crystal; space group; system; functional; remark; Bi defect formation energy (reference: elemental bulk Bi) [eV]
Au; Fm-3m, No. 225; substitutional Bi impurity; r2SCAN; not checked against measurements; 0.73